[LDA against the same mixture relaxed again] tetragonal MgHfPd (space group P4/nmm), compare: mixture: E(compound) − E(competing-phase mixture) in DFT-LDA = -14 meV atom⁻¹
[LDA against the same mixture relaxed again] orthorhombic LaCo5Ge3 (space group Cmcm), compare: mixture: E(compound) − E(competing-phase mixture) in DFT-LDA = 24 meV atom⁻¹